Simulation summary

ordered Hf₀.₅Zr₀.₅O₂ (space group No. 7), complex of titanium at the hafnium position and aluminum at the hafnium position, -1 charge state, polar o-phase, Hf and Zr ordered on alternate (001) planes; r²SCAN; mean QTAIM charge q(O) of 2 atoms 2.9 Å from the centre of the defect -1.30 e; Bader partial charge q on one oxygen atom lying 3.2 Å from the defect center -1.41 e; mean QTAIM charge q(O) of 2 atoms 3.5 Å from the centre of the defect -1.29 e; net Bader charge of one oxygen atom located 3.7 Å from the center of the defect, for the lower-valued of 2 kinds of site there -1.39 e; q_Bader(O) for one atom 3.7 Å from the defect center (higher of 2 distinct values at this distance) -1.26 e; Bader partial charge q on one hafnium atom lying 4.3 Å from the defect center 2.64 e
gas-phase dissociative ionization e⁻ + PH(NEtMe)2 → P(NEtMe)2 + H⁺ + 2 e⁻; ωB97M-V//ωB97X-D3(BJ) (remark: not checked against measurements); minimum energy thermochemically required for the reaction at 0 K 16.69 eV
gaseous Sn(dmae)2, name: bis(2-dimethylaminoethoxo)tin; ωB97M-V//ωB97X-D3(BJ); positive-ion energy change on relaxing from the neutral's geometry -0.49 eV
protonolysis reaction SnCl₂(g) + HBr(g) → SnBrCl(g) + HCl(g); ωB97X-D3(BJ); bond length r(Sn–Cl) (reactant 1, reacting bond) 2.35 Å; MBO(Sn–Cl) for the reacting bond in the first reactant 1.01; atomic charge of Sn in the first reactant from Hirshfeld population analysis 0.49 e; reacting H-Br bond distance in reactant 2 1.42 Å; Mayer bond order of the reacting H-Br bond in the second reactant 0.99
zinc oxide (ZnO), iron interstitial migration, path: the lowest for long-range travel within one plane, charge +2; HSE (remark: a rival form or path lies close; the supercell may bias an open shell's anisotropy; not checked against measurements); lowest principal value of the elastic dipole difference, saddle point minus orientation-averaged ground state (positive = expansive) 0.7 eV; middle eigenvalue of ΔP = P_saddle − ⟨P_ground state⟩, with ⟨ ⟩ the average over orientations (positive for lattice expansion) 3.1 eV; maximum eigenvalue of the elastic dipole difference P_saddle − ⟨P_gs⟩, with ⟨ ⟩ the average over orientations (positive = expansive) 5.4 eV
amorphous In-Ga oxide (In:Ga = 1:2), O atom (bonded to 1 In and 2 Ga at 1.83 to 2.11 Å) (the higher in coupling of 2 such), defect-free, quenched sample 7; LAK on r2SCAN geometries (remark: such values missed their lab check; a learned potential made the glass); ¹⁷O C_Q 5.18 MHz
amorphous As2Se3, reaction As-As + H2 → As-H + H-As of one molecule with one As-As bond, at one 2.51 Å bond picked for a low transition state and as typical, with the attacked As bonded to 1 Se and 2 As, and the leaving As to 2 Se and 1 As at angles of 89° and 107° to the bond; r2SCAN+rVV10 (remark: this method missed its lab check on reaction energies; a learned potential made the glass); E(product) − E(empty glass) − E(free molecule) 0.63 eV
Ir(c-CCHCHCHCH)(C₂H₄)₂* → Ir(C₂H₄)₂* + c-CCHCHCHCH* on Ir(100); harmonic transition-state theory on rev-vdW-DF2 (remark: this method missed its lab check on barriers; a bond is so stretched that an adsorbate may be little more than its pieces); log10 of the site-normalized backward rate constant in s⁻¹ at unit coverages, 300 °C 7.5